We ran rev-vdW-DF2 on the band of the Si-O stretch of O bonded to Mo and Si (mixed with the antisymmetric Mo-O stretch of O bonded to Mo and Si; one mode per cell) at the reacting site after the step O-H* + O-MoOCl3* → (O)2MoOCl2* + HCl (earlier: MoOCl4 binds at O-H and loses Cl as HCl) on amorphous SiO$_2$ with 4.1 OH/nm² (1.5 nm² surface cell) (remark: one small patch, and a learned potential made the glass; the product may have lower forms) and found that its mean length of the stretching bonds is 1.648 Å.